Simulation summary

threefold-coordinated Ga with a dangling bond, bonded to two As and one O, near the interface of Al₂O₃ on the cation-terminated In₀.₅Ga₀.₅As(001) surface, 0.5 Å into the In0.5Ga0.5As from interface 1, the upper cation-terminated (001) face of In0.5Ga0.5As against Al2O3, total charge 0, reaction: among the atoms of Ga• + HCl, a step that breaks As-In, In-O, O-Al and Cl-H and forms In-O, In-Cl, Ga-H and Al-O
functional: LC-ωPBE + transition-state theory with a kT/h prefactor
remark: one path at one site in one model; a more direct path may be much lower; not checked against measurements
log10(k_rev/s⁻¹) with zero-point energy correction at 125 °C: -2.7
log10(k_rev/s⁻¹) with zero-point energy correction at 400 °C: 3.9

a Si dangling bond (backed by two Si and one O) near the interface of Al2O3 on Si(001), 0.6 Å into the Si from interface 1, the upper (001) face of Si against Al2O3, total charge 0, reaction: Si• + H2S → Si-SH + H
functional: r²SCAN+rVV10 + transition-state theory with a kT/h prefactor
remark: one path at one site in one model; the bonds that change differ from those named; the released atom ends up bonded, not free; only one step of a longer route, starting from an intermediate; not checked against measurements
log10(k_rev/s⁻¹) with zero-point energy correction at 125 °C: 10.8
log10(k_rev/s⁻¹) with zero-point energy correction at 400 °C: 11.9

a Si dangling bond (backed by two Si and one Ge) near the interface of SiO2 on Si0.75Ge0.25(110) strained to Si, 0.8 Å into the Si0.75Ge0.25 from interface 2, total charge +1, reaction: Si-H + H on an anion → bare Si + H2
functional: HSE06 + transition-state theory with a kT/h prefactor
remark: one path at one site in one model; the H2 is bound to the site; this method missed its lab check
log10(k_rev/s⁻¹) with zero-point energy correction at 125 °C: 10.6
log10(k_rev/s⁻¹) with zero-point energy correction at 400 °C: 11.8

N-vacancy defect near the interface between HfO₂ and GaN(0001), 0.9 Å into the GaN from interface 2, the N face, (000-1), of GaN against HfO2, total charge +2, reaction: H in the N vacancy → the vacancy + H on a nearby anion
functional: HSE06 + transition-state theory with a kT/h prefactor
remark: one path at one site in one model; the products have a lower arrangement; not checked against measurements
log10(k_rev/s⁻¹) with zero-point energy correction at 125 °C: 0.5
log10(k_rev/s⁻¹) with zero-point energy correction at 400 °C: 5.8

C dangling bond (backed by three Si, a C adatom over a second-layer C) near the interface of SiO2 on the polar faces of 4H-SiC (model 2), 0.5 Å into the amorphous SiO2 from interface 1, the Si face, (0001), of 4H-SiC against SiO2, total charge 0, reaction: C• + H2 → C-H + H
functional: HSE06 + transition-state theory with a kT/h prefactor
remark: one path at one site in one model; the released atom ends up bonded, not free; this method missed its lab check
log10(k_rev/s⁻¹) with zero-point energy correction at 125 °C: -22.1
log10(k_rev/s⁻¹) with zero-point energy correction at 400 °C: -7.5

O vacancy near the Ge(001)/GeO₂ boundary (model no. 2), 1.5 Å into the Ge from interface 1, total charge 0, reaction: Ge-Ge + H2O → Ge-OH + H-Ge
functional: RPBE + transition-state theory with a kT/h prefactor
remark: one path at one site in one model; the products have a lower arrangement; not checked against measurements
log10(k_rev/s⁻¹) with zero-point energy correction at 125 °C: 6.9
log10(k_rev/s⁻¹) with zero-point energy correction at 400 °C: 9.6